- Sr3GeO5 (R3m): r2SCAN+rVV10 G-modulus 39 GPa, modulus of elasticity in tension 102 GPa
- ZnGa₁₇N₁₈ (Cm): r2SCAN E_form -0.58 eV per atom
- TlCu₆Pd₂₅S₁₄ (Cm): r2SCAN signed distance to the hull of all other phases (positive above) 34 meV per atom, total DOS at the Fermi energy 0.34 per eV per atom
- BiMgAsBr₂ (R3m): HSE06+D3 magnetic moment per atom 0.00 μB per atom
- CsSc3HfS6 (P21/m): r2SCAN G-modulus 25 GPa, modulus of elasticity in tension 64 GPa
- Cs3TaP8 (I4/mcm): G0W0 from r2SCAN calculated Eg (G0W0) 2.42 eV
- K3Al2H6F3 (P63/m): r2SCAN+rVV10 theoretical density 1.43 g/cc, cohesive energy 3.25 eV per atom
- Li₃TlGa₂O₆ (Pmc2₁): r2SCAN+rVV10 cell volume per atom 11.4 Å³ per atom
- LiCu3Co6O12 (P-31m): r2SCAN (remark: the magnetic order is undecided) magnetic energy difference ΔE = E_other − EFM (lowest-energy other order) -2 meV per magnetic atom
- BaCuBe₁₂ (Fm-3c): r2SCAN cell volume per atom 11.1 Å³ per atom
- Sc₂MgCu₂ (111) (P4/mbm): r2SCAN E_surf 1.39 J/m²
- LiTeOF5 (C2/m): HSE06 calculated Eg (direct) 5.42 eV, bandgap calculated with spin–orbit coupling (SOC) 5.43 eV